Calculated properties

* aqueous-phase [CoCl<sub>2</sub>(OH)(H<sub>2</sub>O)<sub>3</sub>], octahedral, S = 0: B3LYP-D4/C-PCM with no outer waters (remark: a closed shell was kept, though an open one is lower) bond length d(Co-Cl) 2.240 Å, bond length R(Co–OH) 1.850 Å, shortest bond distance between cobalt and an aqua ligand 1.989 Å, d<sub>max</sub>(Co–OH2) 2.009 Å
* clean copper (111) surface, reaction C4H10O3P* + H2O → BuPO3H2 + OH* at a full inhibitor layer of butylphosphonic acid (bound by BuPO3H2 → PC4H10O3* + ½ H2; 5.4 per nm²), cell footprint 1.48 nm²: RPBE//r2SCAN+rVV10 (remark: r2SCAN+rVV10 missed its lab check on layers' densities and losses; includes a rearrangement of the surface; other bonds change too) reaction barrier from the adsorbed state 0.56 eV